DFT results

formula  case  functional  remark  result
otherwise H-covered Si(001)-2×1  reaction SnH3* + H* → SnH2* + H2(g) (elimination from an adsorbed fragment; the group's H leaves with the other site's H) at the two atoms of one dimer (Ge-SnH3 and Ge-H), 2.36 nm² cell  HSE06-D3(BJ)//r²SCAN+rVV10 with a CCSD(T) cluster correction  not checked against measurements  activation energy 1.88 eV
OH-terminated amorphous SiO2 (4.1 OH nm⁻²)  reaction C5H15N2Si* + H* → CH4 + C4H12N2Si* at a full inhibitor layer of tris(dimethylamino)(methyl)silane (bound by SiMe(NMe2)3 + H* → SiC5H15N2* + C2H7N; 1.4 per nm²), 1.45 nm² surface unit cell  HSE06-D3(BJ)//r²SCAN+rVV10  r2SCAN+rVV10 missed its lab check on layers' densities and losses; one patch of a glass that a learned potential made; the saddle may be that of another motion; the slab has a lower form  activation barrier 2.89 eV
bare TiN(100)  reaction [C6H6N]* + Zr(NMe2)4 → NMe2* + [C6H6N]Zr(NMe2)3 (Zr(NMe2)4 = tetrakis(dimethylamido)zirconium) at a full inhibitor layer of aniline (bound by aniline → C6H6N* + ½ H2; 4.5 per nm²), 1.78 nm² cell  r²SCAN+rVV10  not checked against measurements; from a constrained structure, not a true saddle; its electronic state is in doubt  activation energy Ea referenced to the adsorbed state 4.01 eV
hydroxylated HfO2 (monoclinic) (-111), 2.3 terminal + 2.3 bridging OH/nm^2  reaction O-H* + Hf(MeCp)2Me(OMe) → O-Hf(MeCp)2Me* + MeOH (first ligand exchange), surface cell area 1.31 nm²  ωB97M-V//r²SCAN+rVV10  r2SCAN+rVV10 missed its lab check on barriers; a lower path may exist  Ea (relative to the adsorbed state) 0.62 eV; TS energy vs. separated reactants -1.06 eV; ΔE‡_rev (referenced to an intermediate) 0.40 eV; overall barrier height, largest energy difference between any state and a later, higher one, counting desorption 0.65 eV
bare Si(001)-(2×1) surface with rebonded SB steps  reaction PH3(g) → PH2* + H* (dissociative adsorption) at two neighbouring rebonded atoms at a step's foot (bare Si and bare Si), surface cell area 4.73 nm²  HSE06-D3(BJ)//r²SCAN+rVV10  r2SCAN+rVV10 missed its lab check on barriers; other bonds change too; the steps were kept buckled, though a level form with spins is lower in some methods  Ea (relative to the adsorbed state) 0.26 eV; TS energy vs. separated reactants -1.26 eV
surface product of MoOF4 + N-H* → N-MoOF3* + HF on a-Si3N4 with 4.3 NH2 and 4.3 NH sites per square nanometer  reaction MoOF3* + H2 → MoHOF2* + HF, 1.16 nm² surface unit cell  HSE06-D3(BJ)//r²SCAN+rVV10  not checked against measurements; an unconfirmed saddle; its edge-sharing tetrahedra may be unusually reactive; one patch of a glass that a learned potential made; the slab has a lower form  activation energy Ea referenced to the adsorbed state 1.48 eV; apparent activation energy relative to the separated reactants 1.38 eV
β-ZrF4(-111) surface  ligand transfer F* + SiHCl(CH3)2 → Cl* + SiHF(CH3)2, which hands Cl to a top Zr atom (originally bonded to 6 F), surface unit cell of 1.80 nm²  HSE06-D3(BJ)//r²SCAN+rVV10  r2SCAN+rVV10 missed its lab check on barriers; the barrier may be largely the molecule's release from another site  activation energy Ea, referenced to the adsorbed state 1.02 eV; ETS relative to the separated reactants 0.35 eV; reverse barrier from the adsorbed products 0.86 eV; maximum energy climb along the path through desorption, from any state to a later one 1.02 eV
bare W(110)  reaction MoOF4 → MoF4* + O* at a full inhibitor layer of acetic acid (bound by AcOH → C2H3O2* + ½ H2; 7.4 per nm²), 1.48 nm² cell  rev-vdW-DF2//r²SCAN+rVV10  not checked against measurements; from a constrained structure, not a true saddle; the adsorbed precursor is ionized, so this holds only at about one per cell; the inhibitors move aside, over an unknown barrier  activation energy Ea referenced to the adsorbed state 2.86 eV
hydrogen-terminated Ge(110) surface  reaction PH3(g) + H* → PH2* + H2(g) (exchange with a surface group; the two bonds swap partners) at a surface Ge atom, surface cell area 1.36 nm²  RPBE//r²SCAN+rVV10  not checked against measurements  Ea (relative to the adsorbed state) 2.22 eV; TS energy vs. separated reactants 2.29 eV; reverse barrier from the adsorbed products 2.29 eV; overall barrier height, largest energy difference between any state and a later, higher one, counting desorption 2.29 eV
H-free a-SiO_xC_y with 9 at.% C (cell composition Si42C10O64)  reaction Si-C + NH3 → Si-NH2 + H-C of one molecule with one Si-C bond, avg. over 3 typical bond sites  r²SCAN+rVV10  barely checked against measurements; the glass is a bond-switching model; probably about 0.2 eV too low, to judge by coupled cluster on molecules; includes the molecule's move from another atom, where it may react more easily  Ea (from the molecule's lowest state next to the bond) 2.61 eV
hydroxylated monoclinic ZrO2(-111) with 4.5 bridging OH nm⁻²  reaction O-H* + Ru(tmm)(CO)3 → O-Ru(CO)3(tmm·H)* (Ru(tmm)(CO)3 = tricarbonyl(trimethylenemethane)ruthenium), 1.33 nm² surface unit cell  r²SCAN+rVV10  this method missed its lab check on barriers; a lower path may exist  activation energy Ea referenced to the adsorbed state 1.01 eV; apparent activation energy relative to the separated reactants 0.22 eV
bare Ge(001)-2×1 surface  reaction AsH3(g) → AsH2* + H* (dissociative adsorption; AsH2 goes to the Ge atom and H to the Sn atom) at neighbouring atoms of two dimers in one row (bare Ge and bare Sn), surface cell area 2.56 nm²  rev-vdW-DF2//r²SCAN+rVV10  r2SCAN+rVV10 missed its lab check on barriers; the adsorbed state is at another site  Ea (relative to the adsorbed state) 0.65 eV